Ca₃Pd₂P₄ (space group C2/m, #12) | r²SCAN (remark: metallic, and in good metals electrons carry most of the heat) | K/μ: 1.84 | longitudinal sound velocity: 5.79 km/s | shear sound velocity: 3.25 km/s | average elastic wave velocity vm: 3.62 km/s | TD: 401 K | minimum lattice thermal conductivity: 0.95 W/m·K
Cs₂TcI₂Br₄ (space group I4/mmm, #139) | r2SCAN+rVV10 | avg. Bader charge (Cs): 0.84 e | avg. Bader charge (Tc): 1.30 e | avg. Bader charge (I): -0.42 e | avg. Bader charge (Br): -0.54 e
Zr₃NiAl₃Ge₂ (space group P-62m, #189) | r²SCAN | unscreened plasma energy of the conduction electrons: 2.64 eV | smallest principal Drude plasma energy ħω_p: 1.77 eV | lowest volume plasmon energy Ep: 17.26 eV | αs (opaque sample): 47 % | T_vis of a 10 nm film: 24 % | width of the hyperbolic region: 0.00 eV
MoNiSi (space group P21/m) | r²SCAN | 450 nm reflectance: 46 % | 550 nm reflectance: 53 % | 633 nm reflectance: 54 % | 650 nm reflectance: 54 %
Sc₂AgIn₃ (space group Pmm2, #25) | r²SCAN | wavelength of the reflectance dip: 470 nm | reflectivity at the bottom of the spectral dip: 45 %
C₁₆H₉ClF₃N₃O₂ (space group Pc, #7) | r2SCAN+rVV10 shifted to the HSE06 gap | n(589 nm) nearly ⊥ bc: 1.74 | real part of the refractive index for E ∥ b at 589 nm: 1.81 | refractive index at 589 nm at 9° to the c axis: 1.92
MnPd5Al2 (space group I4/mmm) | r²SCAN | fractional change in magnetic moment per fractional change in volume: 0.18 | bulk modulus: 160 GPa
C₁₂H₃₂Br₂NiO₄S₆ (space group P-1, #2) | r2SCAN+rVV10 | 2p-projected electron count per O site in the occupied bands: 5.0 | centre of gravity of the occupied O 2p states with respect to the top of the valence band: -4.32 eV | 3p-projected electron count per S site in the occupied bands: 3.9 | centre of gravity of the occupied S 3p states with respect to the top of the valence band: -3.78 eV | 4p-projected electron count per Br site in the occupied bands: 5.7 | centre of gravity of the occupied Br 4p states with respect to the top of the valence band: -1.28 eV
BaMg2ZnSe4 (space group Cmcm) | r2SCAN with spin–orbit coupling | valence-band spin-splitting energy: 0.00 meV | VB spin-splitting coefficient α: 0.00 eV Å | spin splitting of the conduction band: 0.00 meV | k-linear conduction-band spin-splitting coefficient: 0.00 eV Å
LiMn2SbO6 (space group R3) | r2SCAN+U shifted to the HSE06 gap | calculated E_onset − Eg: 0.14 eV | direct absorption onset at α = 10 μm⁻¹: 2.12 eV | direct absorption coefficient at 589 nm: 7.6 per μm | ideal solar conversion efficiency of a 0.5 micron thick PV cell without phonon-assisted absorption: 20.0 %
Co3InSn5 (space group C2/m) | r²SCAN | V/N: 22 A^3/atom
CsPdP4O12 (space group P21) | r²SCAN | 2p-projected electron count per O site in the occupied bands: 4.9 | centre of gravity of the occupied O 2p states with respect to the top of the valence band: -3.88 eV